First-principles data

gas-phase reaction SrCl2 → SrCl + Cl
functional: PBE0-D3(BJ)
Sr-Cl distance to the leaving ligand in the reactant: 2.598 Å
total Wiberg-Mayer bond order to the leaving ligand: 0.32
relaxed force constant of the bond that breaks: 124 N/m
Bader charge on the leaving ligand in the reactant: -0.83 e
electronic dissociation energy to unrelaxed fragments: 469 kJ/mol